First-principles data

compound, symmetry, theory, remark, result
tetragonal CaCoRhSi2, "I-4m2, tetragonal", DFT-r2SCAN, -, real part of the dielectric constant at a wavelength of 633 nm 0.19; imaginary dielectric function ε_2(633 nm) 13
tetragonal HfIr3Ga2, "P4/mmm, tetragonal", DFT-r2SCAN, -, unscreened intraband plasma energy 5.68 eV; lowest of the three principal unscreened plasma energies 5.57 eV; lowest-energy plasmon 21.79 eV; α_s (opaque sample) 47 %; visible light transmittance of a 10 nm film 23 %; hyperbolic bandwidth 0.00 eV
YbFe4P12, Im-3, DFT-r2SCAN, -, orbital-resolved DOS at E_F for Yb 5d (eV⁻¹ per Yb atom) 0.063; orbital-resolved DOS at E_F for Yb 4f (eV⁻¹ per Yb atom) 0.58; orbital-resolved DOS at E_F for Fe 3d (eV⁻¹ per Fe atom) 0.80; orbital-resolved DOS at E_F for P 3p (eV⁻¹ per P atom) 0.11
orthorhombic Sr2NiZnGa2, "Ibam, orthorhombic", DFT-r2SCAN, -, shortest Ni–Ga bond length 2.44 angstrom; shortest Zn–Ga bond length 2.62 angstrom; shortest Sr–Ga bond length 3.18 angstrom
rhombohedral SrBi2Te4, "R-3m, rhombohedral", r2SCAN+rVV10, -, average electron effective mass 0.21 m_0
triclinic CsZnVP6O18, "P1, triclinic", r2SCAN+U, -, m_e*[100] 11 m_0
monoclinic GdBi2AuO6, "P2/m, monoclinic", DFT-r2SCAN, -, calculated bandgap 1.27 eV
rhombohedral Zr8C5, "R-3m, rhombohedral", DFT-r2SCAN, -, CIELAB lightness L* 70; a* 4; b* (CIELAB color) 4; CIELAB chroma 6
orthorhombic LaRu, "Pnma, orthorhombic", DFT-r2SCAN, -, shortest Ru–Ru distance 2.39 angstrom; shortest La–Ru bond length 2.90 angstrom
monoclinic Zr2CoIrAs2, "Pm, monoclinic", r2SCAN shifted to the HSE06 gap, -, long-wavelength refractive index 3.93; optical dielectric constant 15.4; 589 nm refractive index 4.88; long-wavelength birefringence 0.023; refractive-index anisotropy at 589 nm 0.177; photon energy at which the direct absorption coefficient reaches 1 μm⁻¹ 1.87 eV
Fe3Al, Pm-3n, DFT-r2SCAN, -, real part of the dielectric constant at a wavelength of 633 nm -6.9; imaginary dielectric function ε_2(633 nm) 21
monoclinic TaVSb4, "Cm, monoclinic", DFT-r2SCAN, "metallic, and in good metals electrons carry most of the heat", bulk-to-shear modulus ratio 1.26; longitudinal sound velocity 4.53 km/s; v_t 2.81 km/s; average acoustic velocity 3.10 km/s; T_D 330 K; minimum lattice thermal conductivity κ_min 0.72 W m⁻¹ K⁻¹
post-aragonite BaCO3, -, DFT-HSE06, -, calculated direct band gap 6.55 eV; calculated SOC-corrected band gap 6.47 eV
tetragonal Th2CuC2, "I4/mmm, tetragonal", DFT-r2SCAN, -, imaginary part of the interband dielectric function at 0.5 eV 11; imaginary part of the interband dielectric function at 0.75 eV 7.8; imaginary part of the interband dielectric function at 1 eV 7.1; imaginary part of the interband dielectric function at 1.25 eV 10; imaginary part of the interband dielectric function at 1.5 eV 15; imaginary part of the interband dielectric function at 2 eV 11
monoclinic Ba6RhIr, "C2/m, monoclinic", r2SCAN+rVV10, -, avg. Bader charge (Ba) 0.65 e; avg. Bader charge (Rh) -1.85 e; avg. Bader charge (Ir) -2.02 e
monoclinic Cu2MnSnSe2S2, "C2, monoclinic", DFT-r2SCAN, -, energy above the ground-state hull 25 meV per atom; cohesive energy per atom 3.70 eV per atom; calculated density 4.95 g/cc; formation energy with SOC -0.543 eV per atom